Calculated properties

Crystal & Symmetry & System & expt. & Method & E_vac − E_CBM [eV] \\
\hline
wurtzite indium phosphide & No. 186 & (11-20)-oriented surface, InP termination above InP, from the bulk band edges & InP (zincblende, F-43m): electron affinity = 4.35 eV (300 K) & HSE06 & 4.00 \\
lithium hydrogen sulfate & No. 14 & (100)-oriented surface, H termination above O and S, from the bulk band edges & - & r2SCAN+rVV10 & 0.49 \\